[HISS] monoclinic Cr1 Rh2 Te4 [C2/m, no. 12], (001)-oriented surface, d_slab = 11.8 Å (remark: doubtful: it includes the strain energy of another functional's geometry): surface energy = 1.3 J/m2
[HSE06] orthorhombic Hf5 Ru6 Ta1 [Immm, no. 71], (001)-oriented surface, d_slab = 13.6 Å (remark: doubtful: it includes the strain energy of another functional's geometry): surface energy = 2.3 J/m2
[LDA (VWN)] trigonal Ge2 Pt2 Zn1 [P-3m1, no. 164], (11-20)-oriented surface, d_slab = 8.6 Å (remark: doubtful: it includes the strain energy of another functional's geometry): surface energy = 1.0 J/m2
[HSE06] orthorhombic Al5 Ga1 Ni6 [Cmmm, no. 65], (010)-oriented surface, d_slab = 18.3 Å (remark: doubtful: it includes the strain energy of another functional's geometry): surface energy = 1.7 J/m2
[GAM] tetragonal Ag1 Cu5 Zn4 [P4/mmm, no. 123], (110)-oriented surface, d_slab = 6.2 Å (remark: doubtful: it includes the strain energy of another functional's geometry): surface energy = 1.1 J/m2
[PBEsol] tetragonal Mg1 Sb1 Zr1 [I4/mmm, no. 139], (001)-oriented surface, d_slab = 7.4 Å: surface energy = 0.6 J/m2
[r2SCAN] rhombohedral potassium lanthanum sulfide (KLaS2) [R-3m, no. 166], (11-20)-oriented surface, d_slab = 12.7 Å: surface energy = 0.7 J/m2
[HISS+SOC] WB2 [R-3m], (11-20) surface, 11.7 Å film (remark: doubtful: it includes the strain energy of another functional's geometry): surface energy = 3.8 J/m2
[vdW-DF-cx] tetragonal Co1 Ir2 Mo1 [I4/mmm, no. 139], (100)-oriented surface, d_slab = 5.7 Å (remark: doubtful: it includes the strain energy of another functional's geometry): surface energy = 3.9 J/m2
[GAM] Ca4BiTe2Br [I4/mmm], (100) surface, 6.3 Å film (remark: doubtful: it includes the strain energy of another functional's geometry): surface energy = 0.2 J/m2
[HSE12s+SOC] YScRuAg [P4mm], (110) surface, 11.7 Å film (remark: doubtful: it includes the strain energy of another functional's geometry): surface energy = 1.4 J/m2
[PBEsol] monoclinic Bi3 O6 Sc1 [P21/c, no. 14], (010)-oriented surface, d_slab = 12.3 Å (remark: doubtful: the cell isn't fully relaxed): surface energy = 0.5 J/m2
[HSEsol+SOC] cubic Au1 In1 Sn1 [F-43m, no. 216], (110)-oriented surface, d_slab = 4.7 Å (remark: doubtful: it includes the strain energy of another functional's geometry): surface energy = 0.7 J/m2
[r2SCAN] tetragonal Ga1 Nb6 Pt1 [I4/mmm, no. 139], (100)-oriented surface, d_slab = 11.9 Å: surface energy = 2.1 J/m2
[PET-OMAD-S (machine-learned potential)] hexagonal C2 S1 Si1 Ti4 [P-6m2, no. 187], (11-20)-oriented surface, d_slab = 6.2 Å: surface energy = 2.5 J/m2
[PET-OMat-S (machine-learned potential)] cubic Cu1 Mg1 Pd1 Zr1 [F-43m, no. 216], (110)-oriented surface, d_slab = 13.6 Å: surface energy = 1.3 J/m2
[MACE-MPA-0 (machine-learned potential)] trigonal Cr1 K1 O6 Os1 [P312, no. 149], (11-20)-oriented surface, d_slab = 5.1 Å (remark: not the ground state): surface energy = 0.4 J/m2
[SCAN+rVV10] monoclinic Ag2 Al1 Cu3 [P2/m, no. 10], (110)-oriented surface, d_slab = 9.4 Å (remark: doubtful: it includes the strain energy of another functional's geometry): surface energy = 1.5 J/m2
[HSE06] orthorhombic Ge1 Pt1 Si2 Zr2 [Pmn21, no. 31], (100)-oriented surface, d_slab = 6.0 Å (remark: doubtful: it includes the strain energy of another functional's geometry): surface energy = 1.7 J/m2
[LDA] orthorhombic Co1 Ni1 Si1 [Pnma, no. 62], (001)-oriented surface, d_slab = 7.0 Å (remark: doubtful: it includes the strain energy of another functional's geometry): surface energy = 2.7 J/m2
[r²SCAN+rVV10] monoclinic Ir1 P1 Zr2 [P21/m, no. 11], (010)-oriented surface, d_slab = 7.6 Å (remark: doubtful: it includes the strain energy of another functional's geometry): surface energy = 2.2 J/m2
[EAM (force field)] Au4Al3 [I4/mmm], (110) surface, 12.2 Å film: surface energy = 0.9 J/m2
[HSE06] trigonal C1 N1 Nb2 Ta2 [P3m1, no. 156], (11-20)-oriented surface, d_slab = 4.7 Å (remark: doubtful: it includes the strain energy of another functional's geometry): surface energy = 3.2 J/m2
[PBEsol] HfTa2Mn3 [P4/mmm], (110) surface, 8.6 Å film: surface energy = 2.9 J/m2